Relaxed structures from a DFT study of Al on Hf's site next to La on Hf's site in HfZrO4 (Pc)

They can include metastable forms and reference structures, such as a clean host or a free molecule. Learned potentials proposed many of the starting structures, and made any amorphous part.

A periodic cell (AlHf22LaO96Zr24, charge -2), relaxed in HSE06:
144
Lattice="-5.2703 -10.0914 5.0721 -5.2277 5.0457 -10.1443 5.2845 -5.0457 -10.1443" pbc="T T T"
Zr -0.135 -1.227 -17.708
O -1.416 -4.959 -16.576
O -1.418 0.146 -16.456
O -0.662 -2.23 -15.809
Hf -2.388 -6.189 -15.241
Hf -2.412 -1.207 -15.199
Al 0.195 -3.645 -14.914
O -3.775 -5.211 -13.956
O -1.117 -4.72 -14.048
O -3.824 -0.185 -13.97
O -1.218 0.226 -13.945
O -4.498 -7.891 -13.399
O -1.886 -7.151 -13.398
O -4.518 -2.863 -13.412
O 0.796 -2.764 -13.429
O -1.907 -2.122 -13.343
Zr -2.737 -8.885 -12.656
Zr -5.368 -6.214 -12.684
Zr -0.12 -6.178 -12.74
Zr -2.741 -3.849 -12.696
Zr -0.139 -1.11 -12.658
Zr -2.775 1.186 -12.698
Zr 2.495 -3.918 -12.65
O -4.132 -10.15 -11.466
O -1.296 -9.814 -11.455
O -3.994 -5.224 -11.412
O 1.25 -5.24 -11.419
O 3.88 -4.857 -11.377
O -1.363 -4.839 -11.447
O -3.999 -0.187 -11.447
O -1.382 0.208 -11.404
O -5.954 -7.219 -10.876
O -3.307 -2.862 -10.863
O -5.92 -2.173 -10.873
O -0.671 -2.176 -10.854
O -3.326 2.193 -10.89
O -3.309 -7.887 -10.841
O -0.668 -7.19 -10.846
O 1.948 -2.893 -10.806
Hf -2.407 -6.206 -10.151
Hf -2.418 -1.177 -10.155
Hf -5.06 1.165 -10.178
La -2.576 -11.435 -10.129
Hf -5.087 -8.875 -10.117
Hf 0.174 -8.926 -10.144
Hf 2.83 -6.238 -10.127
Hf -5.044 -3.863 -10.133
Hf 0.205 -3.865 -10.133
O -3.84 -0.171 -8.964
O -3.794 -5.209 -8.881
O 1.453 -5.227 -8.885
O -6.437 -4.869 -8.882
O -1.174 -4.86 -8.89
O -6.45 0.192 -8.926
O -1.18 0.151 -8.886
O -3.934 -10.141 -8.774
O -1.149 -9.869 -8.794
O 4.089 -4.876 -8.849
O -7.164 -2.207 -8.37
O -1.907 -2.19 -8.354
O -4.554 2.186 -8.388
O 0.722 -7.908 -8.331
O -4.538 -7.836 -8.329
O -7.176 -7.217 -8.336
O -1.917 -7.203 -8.329
O 3.333 -7.218 -8.305
O -4.541 -2.894 -8.314
O 0.712 -2.885 -8.311
O -1.852 -12.315 -8.044
Zr -0.132 -11.276 -7.567
Zr -2.759 -8.888 -7.579
Zr 2.492 -8.941 -7.611
Zr -5.41 -6.208 -7.59
Zr -0.136 -6.236 -7.616
Zr -8.027 -3.858 -7.596
Zr -2.774 -3.852 -7.587
Zr 2.489 -3.874 -7.591
Zr -5.41 -1.173 -7.596
Zr -0.143 -1.179 -7.601
Zr -2.866 1.08 -7.576
O -3.812 -0.581 -6.53
O -4.018 -10.284 -6.284
O 1.22 -10.259 -6.322
O -1.403 -9.897 -6.289
O -4.031 -5.258 -6.331
O -9.289 -5.228 -6.316
O 1.215 -5.233 -6.345
O -6.672 -4.875 -6.325
O -1.391 -4.877 -6.349
O -1.338 0.192 -6.332
O -3.333 -7.901 -5.777
O 1.918 -7.913 -5.788
O -5.967 -7.234 -5.753
O -0.712 -7.234 -5.794
O 1.927 -2.871 -5.769
O -8.581 -2.839 -5.801
O -5.955 -2.218 -5.779
O -0.714 -2.194 -5.802
O -3.619 1.783 -5.825
O -0.651 -12.236 -5.662
O -3.269 -2.987 -5.68
Hf -2.434 -11.285 -5.056
Hf 0.179 -8.913 -5.07
Hf -2.45 -6.207 -5.073
Hf -5.068 -3.885 -5.059
Hf 0.175 -3.878 -5.089
Hf -2.468 -1.166 -5.092
Hf 0.204 -13.96 -5.035
Hf -5.066 -8.914 -5.04
Hf -7.712 -6.237 -5.034
O -3.891 -0.134 -3.867
O -3.813 -10.283 -3.782
O -1.189 -9.903 -3.785
O -9.066 -5.215 -3.791
O -3.835 -5.244 -3.793
O -6.464 -4.875 -3.818
O -1.213 -4.853 -3.823
O -1.212 0.186 -3.802
O -4.532 -7.925 -3.264
O -1.917 -7.22 -3.27
O 0.677 -2.874 -3.264
O -1.929 -12.263 -3.22
O -7.218 -7.236 -3.181
O -4.57 -2.869 -3.242
O -1.952 -2.146 -3.211
Zr -0.157 -6.219 -2.551
Zr -2.766 -8.91 -2.527
Zr -5.421 -6.235 -2.521
Zr -2.798 -3.855 -2.535
Zr -0.164 -1.178 -2.522
O -4.001 -10.309 -1.256
O -1.384 -9.898 -1.255
O -4.01 -5.25 -1.253
O -1.399 -4.859 -1.293
O -5.855 -7.304 -0.774
O -3.288 -7.946 -0.71
O -3.339 -2.874 -0.7
O -0.726 -2.18 -0.715
Hf -2.45 -11.261 0
Hf -5.05 -8.95 -0.002
Hf -2.452 -6.221 -0.009
O -3.834 -10.293 1.282
O -3.835 -5.244 1.269
O -4.557 -7.925 1.811

A periodic cell (AlHf22LaO96Zr24, charge -2), relaxed in DD-r2SCAN (20.5% exact exchange):
144
Lattice="-5.2573 -10.0683 5.0593 -5.2122 5.0342 -10.1186 5.2723 -5.0342 -10.1186" pbc="T T T"
Zr -0.13 -1.218 -17.668
O -1.388 -4.931 -16.524
O -1.403 0.153 -16.414
O -0.653 -2.216 -15.756
Hf -2.375 -6.169 -15.201
Hf -2.403 -1.198 -15.162
Al 0.185 -3.642 -14.88
O -1.122 -4.702 -14.008
O -3.771 -5.205 -13.923
O -3.819 -0.19 -13.937
O -1.22 0.233 -13.913
O -4.492 -7.883 -13.354
O -1.887 -7.123 -13.354
O -4.513 -2.867 -13.365
O 0.789 -2.769 -13.393
O -1.909 -2.105 -13.299
Zr -5.351 -6.197 -12.655
Zr -0.117 -6.165 -12.706
Zr -2.731 -3.841 -12.663
Zr -2.764 1.184 -12.666
Zr -2.727 -8.865 -12.624
Zr 2.488 -3.909 -12.619
Zr -0.136 -1.108 -12.628
O -4.116 -10.124 -11.439
O -1.283 -9.786 -11.425
O -3.973 -5.214 -11.382
O 1.257 -5.23 -11.389
O -1.349 -4.823 -11.413
O -3.977 -0.189 -11.418
O -1.367 0.214 -11.375
O 3.881 -4.837 -11.349
O -3.295 -7.871 -10.799
O -5.932 -7.195 -10.836
O -0.66 -7.168 -10.802
O -3.293 -2.859 -10.821
O 1.947 -2.891 -10.763
O -5.898 -2.161 -10.829
O -0.664 -2.166 -10.815
O -3.312 2.185 -10.848
Hf -5.046 1.162 -10.153
La -2.573 -11.418 -10.108
Hf -5.073 -8.855 -10.093
Hf 0.177 -8.907 -10.116
Hf -2.4 -6.189 -10.123
Hf 2.823 -6.218 -10.103
Hf -5.029 -3.855 -10.107
Hf 0.203 -3.858 -10.105
Hf -2.411 -1.17 -10.132
O -3.792 -5.204 -8.86
O 1.442 -5.221 -8.865
O -6.426 -4.848 -8.862
O -1.179 -4.84 -8.867
O -3.839 -0.179 -8.944
O -6.441 0.201 -8.904
O -1.186 0.161 -8.866
O -3.929 -10.123 -8.757
O -1.151 -9.839 -8.776
O 4.071 -4.853 -8.831
O -4.548 2.17 -8.36
O 0.716 -7.9 -8.295
O -4.533 -7.829 -8.295
O -7.162 -7.187 -8.304
O -1.917 -7.174 -8.295
O 3.318 -7.187 -8.275
O -4.536 -2.899 -8.279
O 0.702 -2.888 -8.277
O -7.152 -2.187 -8.335
O -1.907 -2.175 -8.326
O -1.859 -12.27 -8.001
Zr -2.749 -8.87 -7.563
Zr 2.492 -8.918 -7.59
Zr -5.392 -6.19 -7.571
Zr -0.133 -6.219 -7.596
Zr 2.485 -3.864 -7.573
Zr -8.003 -3.849 -7.576
Zr -2.763 -3.842 -7.566
Zr -5.392 -1.167 -7.579
Zr -0.142 -1.172 -7.583
Zr -2.857 1.073 -7.56
Zr -0.127 -11.246 -7.548
O -3.785 -0.595 -6.521
O -3.996 -10.263 -6.271
O 1.233 -10.238 -6.306
O -1.387 -9.868 -6.274
O -9.252 -5.218 -6.299
O -4.011 -5.248 -6.314
O 1.223 -5.224 -6.327
O -6.644 -4.858 -6.307
O -1.377 -4.861 -6.331
O -1.324 0.199 -6.315
O 1.919 -7.897 -5.758
O -0.704 -7.21 -5.762
O -8.552 -2.835 -5.771
O -0.707 -2.183 -5.773
O -3.614 1.76 -5.802
O -3.319 -7.886 -5.748
O -5.946 -7.21 -5.721
O 1.927 -2.867 -5.739
O -5.933 -2.206 -5.749
O -0.642 -12.2 -5.632
O -3.253 -2.986 -5.644
Hf 0.181 -8.894 -5.057
Hf -2.442 -6.19 -5.059
Hf 0.175 -3.87 -5.075
Hf -2.46 -1.161 -5.076
Hf 0.205 -13.927 -5.023
Hf -2.427 -11.255 -5.047
Hf -5.051 -8.895 -5.029
Hf -7.692 -6.218 -5.02
Hf -5.055 -3.877 -5.045
O -3.891 -0.144 -3.862
O -3.812 -10.267 -3.778
O -1.194 -9.871 -3.78
O -9.052 -5.211 -3.784
O -3.833 -5.239 -3.786
O -6.456 -4.855 -3.81
O -1.217 -4.833 -3.815
O -1.217 0.198 -3.795
O -1.933 -12.22 -3.202
O -4.529 -7.918 -3.244
O -7.209 -7.207 -3.154
O -1.921 -7.19 -3.248
O -4.567 -2.875 -3.22
O 0.667 -2.877 -3.243
O -1.954 -2.126 -3.187
Zr -2.758 -8.891 -2.522
Zr -5.404 -6.218 -2.514
Zr -0.155 -6.202 -2.544
Zr -2.79 -3.847 -2.53
Zr -0.161 -1.171 -2.514
O -3.982 -10.288 -1.254
O -1.37 -9.87 -1.252
O -3.99 -5.24 -1.25
O -1.387 -4.842 -1.288
O -5.825 -7.278 -0.755
O -3.272 -7.933 -0.693
O -3.326 -2.87 -0.684
O -0.719 -2.167 -0.698
Hf -2.442 -11.231 0
Hf -5.035 -8.932 -0.002
Hf -2.447 -6.204 -0.008
O -3.832 -10.276 1.276
O -3.831 -5.236 1.263
O -4.554 -7.917 1.82

A periodic cell (AlHf22LaO96Zr24, charge -2), relaxed in r2SCAN:
144
Lattice="-5.2808 -10.1022 5.078 -5.2348 5.0511 -10.1561 5.2962 -5.0511 -10.1561" pbc="T T T"
Zr -0.128 -1.224 -17.735
O -1.397 -4.948 -16.581
O -1.411 0.155 -16.471
O -0.657 -2.227 -15.814
Hf -2.386 -6.192 -15.259
Hf -2.411 -1.203 -15.221
Al 0.189 -3.657 -14.935
O -1.125 -4.717 -14.06
O -3.784 -5.226 -13.975
O -3.831 -0.193 -13.989
O -1.22 0.237 -13.964
O -4.514 -7.911 -13.404
O -1.899 -7.146 -13.403
O -4.536 -2.879 -13.415
O 0.791 -2.779 -13.44
O -1.919 -2.111 -13.35
Zr -0.117 -6.185 -12.757
Zr -2.738 -8.895 -12.673
Zr -5.373 -6.217 -12.704
Zr -2.742 -3.854 -12.713
Zr 2.501 -3.924 -12.668
Zr -0.136 -1.11 -12.677
Zr -2.775 1.189 -12.716
O -4.136 -10.157 -11.478
O -1.288 -9.815 -11.465
O -1.357 -4.839 -11.453
O -3.997 -0.19 -11.457
O -3.993 -5.232 -11.421
O 1.261 -5.249 -11.431
O 3.897 -4.852 -11.386
O -1.376 0.216 -11.414
O -5.958 -7.222 -10.873
O -3.308 -2.865 -10.859
O -5.924 -2.171 -10.867
O -0.667 -2.177 -10.853
O -3.326 2.195 -10.886
O -3.309 -7.895 -10.835
O -0.662 -7.194 -10.837
O 1.956 -2.899 -10.8
Hf 0.179 -8.937 -10.157
Hf -2.409 -6.209 -10.163
Hf -2.419 -1.174 -10.171
Hf -5.067 1.165 -10.195
La -2.58 -11.455 -10.146
Hf -5.094 -8.884 -10.132
Hf 2.839 -6.24 -10.142
Hf -5.049 -3.867 -10.147
Hf 0.207 -3.871 -10.147
O -3.852 -0.182 -8.978
O -3.803 -5.224 -8.892
O 1.454 -5.241 -8.899
O -6.451 -4.861 -8.895
O -1.18 -4.853 -8.901
O 4.095 -4.867 -8.861
O -6.465 0.205 -8.937
O -1.186 0.163 -8.899
O -3.94 -10.158 -8.789
O -1.151 -9.871 -8.809
O -7.187 -2.192 -8.366
O -1.92 -2.179 -8.356
O -4.572 2.174 -8.392
O -4.557 -7.857 -8.325
O 0.716 -7.929 -8.325
O -7.198 -7.208 -8.334
O -1.929 -7.196 -8.326
O 3.329 -7.21 -8.307
O -4.56 -2.91 -8.31
O 0.702 -2.901 -8.308
O -1.869 -12.31 -8.028
Zr -0.125 -11.285 -7.578
Zr -2.76 -8.898 -7.591
Zr 2.504 -8.949 -7.621
Zr -5.415 -6.209 -7.602
Zr -0.131 -6.239 -7.628
Zr -8.037 -3.863 -7.608
Zr -2.774 -3.855 -7.597
Zr 2.497 -3.877 -7.604
Zr -5.415 -1.17 -7.61
Zr -0.14 -1.176 -7.614
Zr -2.868 1.079 -7.591
O -3.805 -0.599 -6.54
O -1.386 -4.877 -6.351
O -4.017 -10.298 -6.29
O 1.235 -10.273 -6.325
O -1.396 -9.901 -6.294
O -4.031 -5.266 -6.334
O -9.296 -5.237 -6.319
O 1.226 -5.242 -6.349
O -6.676 -4.874 -6.328
O -1.332 0.199 -6.336
O -3.333 -7.91 -5.767
O 1.927 -7.921 -5.777
O -0.707 -7.237 -5.781
O 1.935 -2.874 -5.758
O -8.59 -2.842 -5.792
O -5.959 -2.215 -5.766
O -0.71 -2.194 -5.793
O -3.629 1.771 -5.826
O -5.972 -7.237 -5.74
O -3.268 -2.994 -5.662
O -0.646 -12.244 -5.649
Hf -2.436 -11.294 -5.067
Hf 0.182 -8.923 -5.078
Hf -2.452 -6.21 -5.081
Hf -5.075 -3.89 -5.066
Hf 0.178 -3.883 -5.097
Hf -2.467 -1.165 -5.098
Hf 0.207 -13.975 -5.043
Hf -5.072 -8.924 -5.049
Hf -7.724 -6.239 -5.042
O -3.908 -0.143 -3.883
O -3.823 -10.304 -3.79
O -1.194 -9.901 -3.793
O -3.845 -5.26 -3.799
O -9.087 -5.232 -3.796
O -6.48 -4.869 -3.824
O -1.218 -4.845 -3.829
O -1.219 0.201 -3.809
O -4.552 -7.947 -3.256
O -1.933 -7.211 -3.26
O 0.666 -2.888 -3.256
O -1.944 -12.259 -3.213
O -7.242 -7.23 -3.168
O -4.591 -2.887 -3.232
O -1.969 -2.129 -3.199
Zr -0.154 -6.222 -2.557
Zr -2.769 -8.92 -2.533
Zr -5.427 -6.238 -2.528
Zr -2.801 -3.86 -2.542
Zr -0.161 -1.175 -2.526
O -4.002 -10.324 -1.255
O -1.379 -9.902 -1.254
O -4.01 -5.258 -1.251
O -1.396 -4.857 -1.29
O -5.854 -7.307 -0.759
O -3.288 -7.956 -0.694
O -3.341 -2.877 -0.684
O -0.722 -2.177 -0.7
Hf -2.452 -11.269 -0.003
Hf -5.057 -8.962 -0.005
Hf -2.456 -6.225 -0.011
O -3.846 -10.313 1.281
O -3.844 -5.257 1.268
O -4.579 -7.946 1.825
